DFT results

Formula; System; Functional; Remark; Initial-state contribution to the Ga 1s binding energy shift from the average over Ga atoms in the defect-free film [eV]; Initial-state Ga 1s core-level binding energy shift relative to the same atom in the defect-free structure [eV]
amorphous InGaZnO₄ quenched at 270 K/ps; "Ga atom (bonded to 4 O; 3.92 Å from the defect) at an O vacancy holding one H (charge -1; as H on metal; the missing O was bonded to 1 In, 1 Ga and 2 Zn; nearest metals Zn at 1.8 Å, In at 2.0 Å, Ga at 2.2 Å, Zn at 2.3 Å and In at 3.4 Å)"; r2SCAN; "not checked against measurements; a learned potential made the glass; it may ionize in a larger cell; metals trap two of the electrons, and in HSE06 such forms are almost never as stable as charge +1; includes a lasting rearrangement of the glass; without the cell's charged background, about 0.2 eV higher per unit of positive charge; with the core hole its sign may differ"; -0.24; -0.16